Computed values

formula  symmetry  system  functional  remark  result
ZrO2  Pca21  interstitial Ru  r2SCAN with HSE06 band edges  a lower state may be missing; less sure for a partly filled d or f shell; an unsure finite-size correction; the host's gap may be too narrow  transition level (+3/+4) above E$_v$ 1.13 eV; transition level (+3/+4) below E$_c$ 4.37 eV
reaction 2 Ni(tmeda)Cl2(g) + 10 Al(CH3)2Cl(g) → Ni2Al3(s) + 7 Al(CH3)Cl2(g) + 2 tmeda(g) + 13 CH3(g)  -  tmeda: tetramethylethylenediamine  RPBE//rev-vdW-DF2  this method missed its lab check, putting depositions too far uphill  reaction energy (electronic) 16.03 eV; Gibbs free energy of reaction at 200 °C and 1 bar partial pressure of each gas 8.22 eV; Gibbs free energy of reaction at 300 °C and 1 bar partial pressure of each gas 6.88 eV; Gibbs free energy of reaction at 400 °C and 1 bar partial pressure of each gas 5.53 eV
amorphous SiO$_2$ with 4.1×10¹⁴ OH/cm²  -  reaction O-H* + Hf(NMe2)4 → O-Hf(NMe2)3* + HNMe2 (Hf(NMe2)4 = tetrakis(dimethylamido)hafnium) at a full inhibitor layer of 1,2,4-triazole (bound by triazole + OH* → C2H2N3* + H2O; 3.4 per nm²), less one molecule per cell,, 1.45 nm² cell, gas at 10 Pa  transition-state theory on optB88-vdW//r2SCAN+rVV10  not checked against measurements; from a constrained structure, not a true saddle; one patch of a glass that a learned potential made; the slab has a lower form; with estimated vibrations  log10 of the net rate per site in s⁻¹ at 150 °C, ignoring competing reactions 4.1; log10 of the net rate per site in s⁻¹ at 250 °C, ignoring competing reactions 4.1; log10 of the net rate per site in s⁻¹ at 350 °C, ignoring competing reactions 4.0
Ru(0001)-(2×2) with 0.25 ML of O in hcp sites  -  N atom (in C6H18HfN3; bonded to 2 C and Hf; one of 2 alike) of the adsorbed product of the step Hf(NMe2)4 → Hf(NMe2)3* + NMe2*, coverage 0.99 per nm²  RPBE ΔSCF on r2SCAN+rVV10 geometries  its lab check passed, but had no case like this; the product may have lower forms; the hole is probably overscreened in this small cell  N 1s BE (vs. E$_F$, one-point calibration to experiment) 397.74 eV
SiMe3(NEt2) adsorbed on TiN(111), with a full layer of NH in the places of the next N  -  coverage 1.08 per nm², intact  r2SCAN+rVV10  not checked against measurements; an idealized termination  ΔE$_{ads}$ (negative means binding) -0.71 eV
beta-Si3N4  P63/m  Sb on N's site, on the N site with 3 Si neighbours at a mean 1.74 Å, net spin 1 μB at charge -3 and 0 μB at charge -4  HISS  it has rearranged away from the named sites; one charge is never the lowest (negative U); an unsure charge correction; such values missed their lab check  emission FWHM at 0 K for hole capture in charge state -4 0.48 eV
interstitial O near the interface of amorphous Al2O3 on amorphous InGaZn4O7  -  2.5 Å into the amorphous InGaZn4O7 from interface 2, bonded to 3 In at charge 0, bonded to 3 In at charge -2  TASK  one site in one model; a metastable level in HSE06; the defect moves or rebonds away from this site; the same calculation in HSE06 missed its lab check  Fermi level above the amorphous InGaZn$_4$O$_7$ VBM at which charge states 0 and -1 have equal formation energy 1.13 eV
bare wurtzite ZnO(10-10)  -  ordered monolayer of the phosphonic acid C7H9O3P (R-PO(OH)2 → RPO3H* + H*, R = benzyl, H* on a surface anion), 2.98 molecules per nm², 1 per cell  rev-vdW-DF2  this kind of calculation missed its lab check  SAM thickness (uncoated surface's top atom to molecules' top atom, H atoms excluded) 6.3 Å